When an O atom (in C2H7HfO3; bonded to H and Hf; accepting an H bond from O) of the adsorbed product of the step O-Hf(OMe)3* + H2O → O-Hf(OH)(OMe)2* + MeOH (earlier: Hf(OMe)4 monomer binds at O-H and loses OMe as MeOH) on (101) surface of α-cristobalite SiO₂ with a single-silanol density of 4.9 nm⁻² (coverage 0.61 per nm²) is calculated with PBEsol ΔSCF on r2SCAN+rVV10 geometries (remark: its lab check passed, but had no case like this; the product may have lower forms), the O 1s XPS peak position on a binding-energy scale zeroed at the adsorbate-free surface's vacuum level and calibrated with one measured line is 537.72 eV and the O 1s chemical shift referenced to the substrate's own O 1s line is -0.22 eV.